Computed values

* Ni3Cu [#12], (010) surface, 7.4 Å film: HISS (remark: doubtful: it includes the strain energy of another functional's geometry) surface energy 1.74 J/m²
* CoAg3Cu2 [#12], (100) surface, 12.3 Å film: PBEsol surface energy 1.40 J/m²
* Li4NbFe3O12 [#3], neutral Li-on-Fe antisite defect (site 3 of 3), 40-atom cell: r2SCAN+rVV10 (remark: not the ground state) net spin moment of the cell 15 μB, largest spin moment on one atom 2.386 μB
* ZrS [#129], N replacing S, 1 in 16: PBEsol density of states within about 0.4 eV of the Fermi level 0.518 states/eV per atom
* MgSnSi2O6 [#146]: SevenNet-l3i5+D3(BJ) (machine-learned potential) (remark: without LO-TO splitting) top optical phonon 775 cm⁻¹
* In3Al3PAs5 [#6], Si replacing As (site 3 of 5), 1 in 10: GAM (remark: doubtful: it includes the strain energy of another functional's geometry) substitution energy 1.42 eV
* K2WCl4Br2 [#87]: r²SCAN lattice constant a 6.919 Å, lattice constant c 10.55 Å
* La3ScO6 [#38], (010) surface, 14.0 Å film: r2SCAN+D3(BJ) electron affinity 1.46 eV
* ZrTeS4, 2D slab: WC ionization potential 6.13 eV
* BaAsP2 [#2]: PBEsol energy of formation -0.67 eV per atom
* scheelite-type PbMoO4: HSE06 energy of formation -1.82 eV per atom [lab value: formation enthalpy -1051.9 kJ/mol (wulfenite, 298.15 K)]
* IrCo3Ag3Cu [#115], neutral Co monovacancy (next to 4 Ag, 4 Co and 4 Cu), 32-atom cell: PBEsol mean outward shift of the defect site's first shell of neighbours -0.003 Å, largest shift of a host atom 0.186 Å